First-principles data

At the PBEsol level, VAu2 (Immm) (remark: not the ground state; without LO-TO splitting) shows an ω_max(Γ) of 203 cm⁻¹. At the LDA level, Sc2GeS4 (R-3m) shows an average volume per atom of 21.0 Å3/atom. According to MACE-MPA-0 (machine-learned potential), In2Au3As5 (R3m) has a stiffness matrix element C44 of 8.11 GPa, a ν (Hill average) of 0.409, a longitudinal sound speed in the polycrystalline material of 3.072 km s⁻¹, a transverse sound velocity vt of the polycrystalline aggregate of 1.207 km s⁻¹ and a Debye temperature derived from elastic moduli of 135.5 K. At the HSE06 level, CuIn2AsSe2 (I-4m2) shows a calculated smallest direct gap of 0.480 eV. According to LDA, ZnHOF (Pmn2_1) has a calculated smallest direct gap of 2.646 eV. According to HSE06, ordered Si0.1Ge0.9 (I-4m2) (+0.8% [110] uniaxial strain) has a calculated smallest direct gap of 0.933 eV, an E_strained − E_unstrained of 0.499 meV/atom and a tension-positive uniaxial stress of 0.879 GPa. At the LDA level, Fe5Ga (Cmmm) ((001)-plane biaxial strain: -0.8%) shows a total magnetic moment per atom of 1.81 μB/atom. According to PET-OMAD-S (machine-learned potential), Co2NiCu3Sn6 (R-3) (at 16 GPa) (remark: without LO-TO splitting) has an ω_max(Γ) of 320 cm⁻¹. At the LDA level, Cd5HgTe6 (P31m) shows a calculated smallest direct gap of 0.226 eV. At the PBEsol level, Pb3Sn3SeS5 (Cm) (+1.5% biaxial strain in (100), no Poisson relaxation) shows an E_strained − E_unstrained of 3.176 meV/atom and an average in-plane normal stress (+ tensile, − compressive) of 1.248 GPa. According to PBEsol, β1-Cu3Al (Fm-3m) (+2% uniaxial strain along [001], other dimensions held) has an electronic DOS in a window of about ±0.2 eV centered on the Fermi energy of 0.269 states/eV per atom, an average vF of 11.72 10⁵ m/s, an E_strained − E_unstrained of 2.863 meV/atom and a tension-positive uniaxial stress of 3.330 GPa. According to r2SCAN+D3(BJ)+SOC, Na2ZnSnS4 (I-42m) has an average volume per atom of 24.3 Å3/atom.